## Ti6RuFe, (100) film, about 11 Å thick ({110} on the underlying tetragonal axes)
HSE06 hybrid DFT results
density of states within about 0.2 eV of the Fermi level: 0.756 states/eV per atom

## Cu2SnS3 (Imm2), (010) surface, 17.1 Å film
r2SCAN-L results
density of states within about 0.2 eV of the Fermi level: 0.040 states/eV per atom

## Ca4AuSnN2 (Amm2), (110) surface, 7.1 Å film
DFT (PBEsol) results
density of states within about 0.2 eV of the Fermi level: 0.464 states/eV per atom

## SrPd₂P₄(100) surface (I4/mmm), d_slab = 6.9 Å
DFT-LDA results
density of states within about 0.2 eV of the Fermi level: 0.172 states/eV per atom

## ruthenium monoboride(110) surface (I4₁md), d_slab = 4.0 Å
DFT (PBEsol) results
density of states within about 0.2 eV of the Fermi level: 0.652 states/eV per atom

## AgCu₃Ni₂Sn₂ (R-3m)
DFT (PBEsol) results
density of states within about 0.2 eV of the Fermi level: 0.362 states/eV per atom

## BaYPt₂(110) surface (P4/mmm), d_slab = 10.1 Å
PBEsol+SOC results
remark: doubtful
density of states within about 0.2 eV of the Fermi level: 0.478 states/eV per atom

## Mn2AuC (R-3m)
BEEF-vdW results
density of states within about 0.2 eV of the Fermi level: 0.602 states/eV per atom
mean Fermi velocity: 2.965 10⁵ m/s
spin polarisation near the Fermi level: -21.83 %
largest spin moment on one atom: 2.507 μB

## Sc₂Cu₂Zn(100) surface (P4/mbm), d_slab = 10.5 Å
r2SCAN meta-GGA results
density of states within about 0.2 eV of the Fermi level: 0.767 states/eV per atom

## Mg₃In₂Ga, (010)-oriented film, t_film ≈ 14 Å, surface ∥ parent {110}_tet, Ge replacing the outermost Ga
HSE06 hybrid DFT results
remark: doubtful
density of states within about 0.2 eV of the Fermi level: 0.320 states/eV per atom

## Mn₃Pd₇ (C2/m)
DFT (PBEsol) results
remark: not the ground state
density of states within about 0.2 eV of the Fermi level: 0.770 states/eV per atom
spin polarisation near the Fermi level: 12.81 %
shear modulus (Hill average): 61.63 GPa
Young's modulus (Hill average): 165.1 GPa
largest spin moment on one atom: 3.962 μB
Poisson's ratio (Hill average): 0.340

## MgZr₂Mo (P4/mmm)
HSE12s results
density of states within about 0.2 eV of the Fermi level: 0.777 states/eV per atom
mean Fermi velocity: 3.651 10⁵ m/s

## Au₂Ag(100) surface (Pnma), d_slab = 5.8 Å
r2SCAN meta-GGA results
density of states within about 0.2 eV of the Fermi level: 0.281 states/eV per atom

## MgScZnIn (F-43m), (110) surface, 16.8 Å film
r2SCAN+SOC results
density of states within about 0.2 eV of the Fermi level: 0.412 states/eV per atom

## La2CrAl3 (P63/mmc), (10-10) surface, 14.8 Å film
r2SCAN+rVV10 results
density of states within about 0.2 eV of the Fermi level: 0.564 states/eV per atom
spin polarisation near the Fermi level: 13.30 %
largest spin moment on one atom: 3.733 μB

## HfSi2, (0001) film, about 11 Å thick, with Nb for the outermost Hf
vdW-DF-cx results
density of states within about 0.2 eV of the Fermi level: 0.638 states/eV per atom